{"compound": "Ir₂Si(001)/Bi₂Se₃(0001) interface", "method": "r2SCAN+rVV10", "shortest distance across [Å]": 2.39, "interface dipole [eV]": 0.0565}
{"compound": "ErSb(100)/RbHgF₃(100) interface, lattice match 4", "method": "r2SCAN+rVV10", "shortest distance across [Å]": 2.04, "interface dipole [eV]": 0.0389}
{"compound": "Al(111)/ZnPdF₆(01-12) interface", "method": "r2SCAN+rVV10", "shortest distance across [Å]": 1.66, "interface dipole [eV]": -3.91}
{"compound": "SrTl(100)/BaSb₂O₆(10-11) interface", "method": "r2SCAN+rVV10", "shortest distance across [Å]": 2.30, "interface dipole [eV]": -0.855}
{"compound": "Fm-3m Cu(110) on R3m CsGeI3(11-20), fit 2", "method": "r2SCAN+rVV10", "shortest distance across [Å]": 2.46, "interface dipole [eV]": -0.897}
{"compound": "I4/mmm Ba3In2O6(001) on Pn-3m Cu2O(110)", "method": "r2SCAN+rVV10", "shortest distance across [Å]": 1.78}
{"compound": "IrO₂(101)/B₆O(10-11) interface", "method": "r2SCAN+rVV10", "shortest distance across [Å]": 1.45, "interface dipole [eV]": -0.479}
{"compound": "TiTc(110)/tetragonal BaTiO₃(100) interface", "method": "r2SCAN+rVV10", "shortest distance across [Å]": 2.09, "interface dipole [eV]": 0.340}
{"compound": "orthorhombic BaTiO₃(100)/ZnSiAs₂(100) interface, lattice match 3", "method": "r2SCAN+rVV10", "shortest distance across [Å]": 3.36}
{"compound": "Pt₂Ge₃(100)/TbNiSb(110) interface", "method": "r2SCAN+rVV10", "shortest distance across [Å]": 2.38, "interface dipole [eV]": 1.07}
{"compound": "CrSi₂(10-10)/InSb(100) interface", "method": "r2SCAN+rVV10", "shortest distance across [Å]": 2.57}
{"compound": "Pd₂B(110)/In₂Se₃(10-10) interface", "method": "r2SCAN+rVV10", "shortest distance across [Å]": 2.57, "interface dipole [eV]": -0.799}
{"compound": "LiAlSi(110)/GaAs(100) interface, lattice match 2", "method": "r2SCAN+rVV10", "shortest distance across [Å]": 2.46}
{"compound": "Ir(111)/Ag₂SiO₃(001) interface", "method": "r2SCAN+rVV10", "shortest distance across [Å]": 2.04, "interface dipole [eV]": 0.613}
{"compound": "Rh(111)/In₄Sn₃O₁₂(001) interface", "method": "r2SCAN+rVV10", "shortest distance across [Å]": 2.02, "interface dipole [eV]": -0.194}
{"compound": "LaCu₂(0001)/Li₂O(111) interface", "method": "r2SCAN+rVV10", "shortest distance across [Å]": 2.10, "interface dipole [eV]": 2.19}